## oxygen vacancy near the a-SiO2/a-InGaZnO4 interface, 5.6 Å into the a-SiO2 from interface 1
HISS results
remark: one site in one model; one charge is only metastable; includes a wider rearrangement of the stack; an unsure charge correction; the same calculation in HSE06 missed its lab check
E(+2/+1) − EV, with EV of amorphous InGaZnO4: 5.41 eV
E(+2/0) − EV, with EV of amorphous InGaZnO4: 4.92 eV